Simulation summary

Formula	Symmetry	Case	experiment	Theory	Result
NiAs2	C2/c	(001) surface, 5.2 Å film	bulk NiAs2 (β, rammelsbergite, marcasite type, Pnnm): band gap = 0.05 eV (ceramic, thermal gap, approximate, from data at 400-500 K, resistivity vs temperature)	PBEsol	calculated band gap 0.00 eV
layered hexagonal AlN	P63/mmc	O substituting for N, 1 in 24	-	PBEsol	lattice constant a 3.312 Å; lattice constant c 4.146 Å; mean distance from the doped site to its 5 nearest neighbours 2.037 Å; change in volume per atom 0.794 %